Zr₆PdIn [I4/mmm] by PET-OMat-S (machine-learned potential) -> elastic constant C44 59.93 GPa, Poisson's ratio (Hill average) 0.347, longitudinal speed of sound in a polycrystal 4.352 km/s, transverse speed of sound in a polycrystal 2.104 km/s, elastic Debye temperature 251.9 K
GaB₂P₂Sb [P3m1] by GGA-PBEsol -> elastic constant C44 73.61 GPa, Poisson's ratio (Hill average) 0.201, Vickers hardness (empirical estimate) 12.26 GPa, longitudinal speed of sound in a polycrystal 6.851 km/s, transverse speed of sound in a polycrystal 4.190 km/s, elastic Debye temperature 541.4 K
Ti6WO12 [R-3] by GGA-PBEsol -> elastic constant C44 79.18 GPa, largest spin moment on one atom 0.974 μB, Poisson's ratio (Hill average) 0.371, longitudinal speed of sound in a polycrystal 6.782 km/s, transverse speed of sound in a polycrystal 3.069 km/s, elastic Debye temperature 475.7 K
Ca2AuO2Br [R-3m] by MACE-MPA-0 (machine-learned potential) -> elastic constant C44 16.46 GPa, Poisson's ratio (Hill average) 0.329, longitudinal speed of sound in a polycrystal 4.065 km/s, transverse speed of sound in a polycrystal 2.054 km/s, elastic Debye temperature 250.8 K